Computed values

We ran HSEsol on Be<sub>B</sub>–Be<sub>B</sub> in c-BN (most stable configuration of each charge state) (remark: not checked against measurements) and found that its lowest principal value of the elastic dipole tensor for q = -1, E<sub>F</sub> = E<sub>VBM</sub> (positive = expansive) is 5.4 eV, its intermediate principal double-force moment of the defect (elastic dipole, positive = expansive), charge -1, Fermi level at the top of the valence band is 16.8 eV and its P<sub>max</sub>(q = -1, E<sub>F</sub> = E<sub>VBM</sub>), largest eigenvalue of the elastic dipole tensor (positive = expansion) is 18.7 eV.

When Ge<sub>Si</sub>–O<sub>i</sub> in α-quartz SiO<sub>2</sub> (most stable configuration of each charge state) is calculated with r²SCAN (remark: not checked against measurements), the lowest eigenvalue of the elastic dipole tensor in charge state 0 (positive for lattice expansion) is 0.0 eV, the intermediate eigenvalue of the elastic dipole tensor in charge state 0 (positive for lattice expansion) is 2.5 eV and the largest principal value of the elastic dipole tensor in charge state 0 (positive for lattice expansion) is 11.3 eV.

When Sn<sub>Hf</sub>–Cu<sub>i</sub> in monoclinic HfO<sub>2</sub> (most stable configuration of each charge state) is calculated with r²SCAN (remark: the supercell may bias an open shell's anisotropy; not checked against measurements), the lowest principal value of the elastic dipole tensor for q = +2, E<sub>F</sub> = E<sub>VBM</sub> (positive = expansive) is 3.2 eV, the intermediate principal double-force moment of the defect (elastic dipole, positive = expansive), charge +2, Fermi level at the top of the valence band is 9.6 eV and the P<sub>max</sub>(q = +2, E<sub>F</sub> = E<sub>VBM</sub>), largest eigenvalue of the elastic dipole tensor (positive = expansion) is 13.4 eV.

We ran DD-r2SCAN on Al<sub>Zr</sub>–F<sub>O</sub> in ZrHfO<sub>4</sub> [#7] (ordered alloy, lowest-energy configuration for each charge state) (remark: not checked against measurements) and found that its lowest eigenvalue of the elastic dipole tensor in charge state 0 (positive for lattice expansion) is -9.0 eV, its intermediate eigenvalue of the elastic dipole tensor in charge state 0 (positive for lattice expansion) is -4.3 eV and its largest principal value of the elastic dipole tensor in charge state 0 (positive for lattice expansion) is 2.6 eV.

When Ge<sub>Ga</sub>–Li<sub>Ga</sub> in GaN (most stable configuration of each charge state) is calculated with DD-r2SCAN (remark: not checked against measurements), the lowest principal value of the elastic dipole tensor for q = +1, E<sub>F</sub> = E<sub>VBM</sub> (positive = expansive) is -0.4 eV, the intermediate principal double-force moment of the defect (elastic dipole, positive = expansive), charge +1, Fermi level at the top of the valence band is 3.3 eV and the P<sub>max</sub>(q = +1, E<sub>F</sub> = E<sub>VBM</sub>), largest eigenvalue of the elastic dipole tensor (positive = expansion) is 6.9 eV.

When Sc<sub>Al</sub>–N<sub>i</sub> in AlN (most stable configuration of each charge state) is calculated with r²SCAN (remark: not checked against measurements), the lowest principal value of the elastic dipole tensor for q = -1, E<sub>F</sub> = E<sub>VBM</sub> (positive = expansive) is 6.9 eV, the intermediate principal double-force moment of the defect (elastic dipole, positive = expansive), charge -1, Fermi level at the top of the valence band is 30.9 eV and the P<sub>max</sub>(q = -1, E<sub>F</sub> = E<sub>VBM</sub>), largest eigenvalue of the elastic dipole tensor (positive = expansion) is 31.2 eV.

When In<sub>Ag</sub>–V<sub>Ag</sub> in Ag (in the lowest-lying minimum on its diffusion path) is calculated with r²SCAN (remark: a rival form or path lies close; the same calculation in PBEsol missed its lab check), the minimum principal component of the elastic dipole tensor (positive = expansive) is -1.3 eV, the intermediate principal elastic dipole component (sign convention: positive = expansive) is -1.1 eV and the largest principal value of the elastic dipole tensor (positive for lattice expansion) is -0.7 eV.

When a vacancy of Se next to a vacancy of Zn in zinc-blende ZnSe [F-43m] (in its lowest form at each charge) is calculated with r²SCAN (remark: not checked against measurements), the lowest principal value of the elastic dipole tensor for q = +1, E<sub>F</sub> = E<sub>VBM</sub> (positive = expansive) is -0.6 eV, the intermediate principal double-force moment of the defect (elastic dipole, positive = expansive), charge +1, Fermi level at the top of the valence band is 2.2 eV and the P<sub>max</sub>(q = +1, E<sub>F</sub> = E<sub>VBM</sub>), largest eigenvalue of the elastic dipole tensor (positive = expansion) is 3.4 eV.